Computed values

[r²SCAN+rVV10//rev-vdW-DF2] adsorbed layer of N atoms on Al-terminated Ni2Al3(10-11), 1.21 nm² cell (remark: not checked against measurements; lies above a mixture of thinner and denser layers in rev-vdW-DF2): mean formation energy per adsorbate at 6.6 per nm², against N2(g) = -1.81 eV, mean formation energy per adsorbate at 8.3 per nm², against N2(g) = -1.65 eV
[RPBE//rev-vdW-DF2] adlayer of acac on Al/Cu-terminated θ-CuAl2(101), 1.88 nm² cell, acac: acetylacetonate (remark: not checked against measurements; the surface itself rearranges; at best metastable in rev-vdW-DF2): mean formation energy per adsorbate at 3.7 per nm², referenced to CH4(g), H2O(g) and H2(g) = 6.04 eV
[r²SCAN+rVV10//rev-vdW-DF2] adlayer of dmap on Al-terminated NiAl(100), 1.0 nm² cell, dmap: 1-dimethylamino-2-propoxide (remark: not checked against measurements; a forced packing, past saturation): adlayer formation energy per adsorbate at 5.0 nm⁻², from CH4(g), H2O(g), NH3(g) and H2(g) = 3.59 eV, adlayer formation energy per adsorbate at 6.0 nm⁻², from CH4(g), H2O(g), NH3(g) and H2(g) = 4.38 eV